Computed values

r2SCAN meta-GGA gives the (104) face of Ni3 Ru1 Sc4 (space group P4/mmm, No. 123) an E<sub>ads</sub> of H<sub>2</sub>O (r2SCAN) of -0.90 eV, an E<sub>ads</sub> of NH<sub>3</sub> (r2SCAN) of -0.97 eV and an E<sub>ads</sub>(H<sub>2</sub>O) − E<sub>ads</sub>(NH<sub>3</sub>) (r2SCAN) of 0.074 eV.
r2SCAN meta-GGA gives Mg2Ni3Si (space group R-3m) an E<sub>ads</sub> of H<sub>2</sub>O (r2SCAN) of -0.91 eV, an E<sub>ads</sub> of NH<sub>3</sub> (r2SCAN) of -1.07 eV and an E<sub>ads</sub>(H<sub>2</sub>O) − E<sub>ads</sub>(NH<sub>3</sub>) (r2SCAN) of 0.157 eV.
r2SCAN meta-GGA predicts that Al1 B2 W2 (space group P4/mbm, No. 127) has an E<sub>ads</sub> of H<sub>2</sub>O (r2SCAN) of -0.82 eV and an E<sub>ads</sub>(H<sub>2</sub>O) − E<sub>ads</sub>(NH<sub>3</sub>) (r2SCAN) of 0.343 eV.
r2SCAN meta-GGA predicts that the (101) face of Ru1 Tm1 Zn1 (space group Imma, No. 74) has an E<sub>ads</sub> of H<sub>2</sub>O (r2SCAN) of -1.01 eV, an E<sub>ads</sub> of NH<sub>3</sub> (r2SCAN) of -1.09 eV and an E<sub>ads</sub>(H<sub>2</sub>O) − E<sub>ads</sub>(NH<sub>3</sub>) (r2SCAN) of 0.074 eV.
r2SCAN meta-GGA predicts that Cu3Si (space group P63/mmc) has an E<sub>ads</sub> of H<sub>2</sub>O (r2SCAN) of -0.27 eV.
r2SCAN meta-GGA predicts that the (011) surface of CeTmRu (space group Pnma) has an E<sub>ads</sub> of H<sub>2</sub>O (r2SCAN) of -1.05 eV, an E<sub>ads</sub> of NH<sub>3</sub> (r2SCAN) of -0.88 eV and an E<sub>ads</sub>(H<sub>2</sub>O) − E<sub>ads</sub>(NH<sub>3</sub>) (r2SCAN) of -0.177 eV.
r2SCAN meta-GGA predicts that the (010) face of Gd2 In1 Ni2 (space group Cmmm, No. 65) has an E<sub>ads</sub> of H<sub>2</sub>O (r2SCAN) of -0.74 eV, an E<sub>ads</sub> of NH<sub>3</sub> (r2SCAN) of -0.78 eV and an E<sub>ads</sub>(H<sub>2</sub>O) − E<sub>ads</sub>(NH<sub>3</sub>) (r2SCAN) of 0.039 eV.
r2SCAN meta-GGA predicts that the (001) face of Ba1 P2 Ru2 (space group I4/mmm, No. 139) has an E<sub>ads</sub> of H<sub>2</sub>O (r2SCAN) of -0.79 eV, an E<sub>ads</sub> of NH<sub>3</sub> (r2SCAN) of -0.45 eV and an E<sub>ads</sub>(H<sub>2</sub>O) − E<sub>ads</sub>(NH<sub>3</sub>) (r2SCAN) of -0.349 eV.